First-principles data

Crystal; Space group; Functional; Result
CmCu₂P₂; P-3m1; r²SCAN; "(ρλ)_max (worst transport axis) 14.0 ×10⁻¹⁶ Ω m²; spin polarization P of the electric current 54 %"
SrPd2As2; P4/nmm; r²SCAN; (ρλ)_max (worst transport axis) 53.3 ×10⁻¹⁶ Ω m²
AlTiAu₂; P4/mmm; r²SCAN; "(ρλ)_max (worst transport axis) 13.0 ×10⁻¹⁶ Ω m²; spin polarization P of the electric current -17 %"
Ga₇NiCa₂; P-4m2; r²SCAN; (ρλ)_max (worst transport axis) 30.2 ×10⁻¹⁶ Ω m²
GaAu₆Ag₅; Cmmm; r²SCAN; (ρλ)_max (worst transport axis) 12.0 ×10⁻¹⁶ Ω m²
VTi; Pm; r²SCAN; (ρλ)_max (worst transport axis) 28.1 ×10⁻¹⁶ Ω m²
Al₃ZnSc₁₂; P4/mmm; r²SCAN; "(ρλ)_max (worst transport axis) 31.6 ×10⁻¹⁶ Ω m²; spin polarization P of the electric current 1 %"
Rh₄ZrMg₃; R-3m; r²SCAN; (ρλ)_max (worst transport axis) 13.1 ×10⁻¹⁶ Ω m²
ScNiS₂; P3m1; r²SCAN; "(ρλ)_max (worst transport axis) 31.5 ×10⁻¹⁶ Ω m²; spin polarization P of the electric current -59 %"
BaSi; Pnma; r²SCAN; (ρλ)_max (worst transport axis) 138 ×10⁻¹⁶ Ω m²
Zn₄Au₃Rh; P4/mmm; r²SCAN; (ρλ)_max (worst transport axis) 17.2 ×10⁻¹⁶ Ω m²
PdRhMg₃; Cmcm; r²SCAN; (ρλ)_max (worst transport axis) 17.6 ×10⁻¹⁶ Ω m²
Ga₂AgPdSr; P4/nmm; r²SCAN; (ρλ)_max (worst transport axis) 26.9 ×10⁻¹⁶ Ω m²
Zn₁₅Ag₂Ca₂; R-3m; r²SCAN; (ρλ)_max (worst transport axis) 17.8 ×10⁻¹⁶ Ω m²
yttrium dialuminide; P6₃/mmc; r²SCAN; (ρλ)_max (worst transport axis) 17.0 ×10⁻¹⁶ Ω m²
Au2In3Sn; R3m; r²SCAN; (ρλ)_max (worst transport axis) 13.2 ×10⁻¹⁶ Ω m²